Simulation summary

Crystal, System, Functional, Specific surface energy [J/m²]
D022 MoNi3, "(100) slab, 3.5 Å thick", MACE-MPA-0 (machine-learned potential), 2.36